(201) η-Ta₂N₃ surface by r²SCAN -> surface energy 2.09 J m⁻²
(10-10) Nb₂IrAl₃ surface [P6₃/mmc] by r²SCAN -> surface energy 1.92 J m⁻²
Hf2TaN4 [Fd-3m], (110) surface by r²SCAN -> surface energy 1.87 J m⁻²
(0001) LiTi₂Cl₆ surface [P-31m] by r²SCAN+rVV10 -> surface energy 0.11 J m⁻²
LiAlSe2 [I-42d], (102) surface by r²SCAN+rVV10 -> surface energy 0.69 J m⁻²
(100) Sc₃Rh₂Ga₉ surface [Immm] by r²SCAN -> surface energy 1.39 J m⁻²
calcium scandium oxide (CaSc₂O₄) [Cmcm], (130) slab by r²SCAN -> surface energy 1.08 J m⁻²
(101) Fe₅Ir₄ surface [I4/mmm] by r²SCAN -> surface energy 2.47 J m⁻²
Co2InSn [Fm-3m], (331) surface by r²SCAN -> surface energy 1.02 J m⁻²
ZrCrMn [Pm], (120) surface by r²SCAN -> surface energy 2.07 J m⁻²
(10-12) C14 zirconium dialuminide surface by r²SCAN -> surface energy 1.93 J m⁻²
(111) CaF2-type nickel disilicide surface, non-spin-polarized by r²SCAN -> surface energy 1.14 J m⁻²
BeGa2SiN4 [I-42m], (101) surface by r²SCAN -> surface energy 2.67 J m⁻²
(0001) MAX-phase niobium germanium carbide surface by r²SCAN -> surface energy 2.46 J m⁻²
(10-1) In₂₃Se₂₈ surface [Cm] by r²SCAN+rVV10 -> surface energy 0.41 J m⁻²
(110) CaGe₄O₉ surface [C2] by r²SCAN (remark: may be polar) -> surface energy 1.22 J m⁻²
ThAu2In [Fm-3m], (211) surface by r²SCAN+rVV10 -> surface energy 1.30 J m⁻²
Ag2CdSnSe3S [P1], (011) surface by r²SCAN -> surface energy 0.31 J m⁻²
(010) Tl₂MgTe₂ surface [Ibam] by r²SCAN -> surface energy 0.13 J m⁻²
(20-21) NiAs-type titanium monosulphide surface by r²SCAN -> surface energy 1.24 J m⁻²
(100) ZnAl₂GeN₄ surface [Pmn2₁] by r²SCAN -> surface energy 2.21 J m⁻²
(010) Al₄AsP₃ surface [Amm2] by r²SCAN+rVV10 -> surface energy 1.11 J m⁻²
SrCeIr4Ge4 [P4/mmm], (103) surface by r²SCAN -> surface energy 1.18 J m⁻²
(10-2) PdN₆O₁₄ surface [P2₁/c] by r²SCAN+rVV10 (remark: perhaps lowered by a distortion) -> surface energy 0.19 J m⁻²